Simulation summary

crystal  symmetry  system  functional  remark  cleavage energy Ecl [J m-2]
YFBr2  Immm  sheet, 3 layers  MACE-MPA-0+D3(BJ) (machine-learned potential)  -  0.22
HfSSe₃Zr  Cm  freestanding sheet, 1L nanosheet  r²SCAN+D3(BJ)  -  0.33
Zr3TaSe7Te  Cm  sheet, 2 layers  rVV10  -  0.43
TiMoSe4  C2/m  sheet, 1 layer  r²SCAN+rVV10  -  0.37
MoTe₂ (molybdenum ditelluride)  P6₃mc  freestanding sheet, 1L nanosheet  r²SCAN+rVV10  -  0.34
SbSiTe₃  R-3  freestanding sheet, 1L nanosheet  HSE06+D3  -  0.20
AsNi₂Se₂  P6₃/mmc  freestanding sheet, 4-layer  r²SCAN+D3(BJ)  -  0.65
PtS₂ (platinum disulfide)  Pbca  freestanding sheet, 1L nanosheet  rev-vdW-DF2  -  0.38
6H-lead iodide  -  freestanding sheet, 2-layer  r²SCAN+D3(BJ)  -  0.17
ZrS2I2  C2/m  sheet, 1 layer  HSE06+D3  -  0.14
SbSe₄Ti  C2/m  freestanding sheet, 3-layer  rVV10  doubtful  0.43
FeO₆Pd₂  P-31m  freestanding sheet, 3-layer  rVV10  doubtful  0.51
GeTe  P212121  sheet, 2 layers  r²SCAN+rVV10  -  0.30
NpO₅Se  P2₁/m  freestanding sheet, 2-layer  rVV10  doubtful: the run may have ended in a false, metastable or unconverged electronic or spin state  0.55
Hf₂S₅SeSn  Cm  freestanding sheet, 1L nanosheet  PET-OMat-S+D3(BJ) (machine-learned potential)  -  0.35
SeTe₃W₂  P2₁/m  freestanding sheet, 2-layer  vdW-DF2  -  0.29
S₂Sb₄SeTe₃  Cm  freestanding sheet, 2-layer  rVV10  -  0.50
HfZrS2Te2  P2/m  sheet, 2 layers  r²SCAN+D3(BJ)  -  0.36
RhGaSe3  P21/m  sheet, 2 layers  HSE06+D3  -  0.24
ClCuSe₂  P2₁/c  freestanding sheet, 5-layer  rVV10  -  0.38
Bi₄SbScTe₉  Cm  freestanding sheet, 2-layer  rVV10  -  0.42
S₅Se₅Sn₄Ti  Cm  freestanding sheet, 2-layer  PET-OMAD-S+D3(BJ) (machine-learned potential)  -  0.61
BrI₃Mg₂  Pm  freestanding sheet, 3-layer  DFT-LDA  -  0.17
GaInSeTe  P3m1  freestanding sheet, 3-layer  PET-MAD-S 1.6+D3(BJ) (machine-learned potential)  -  0.32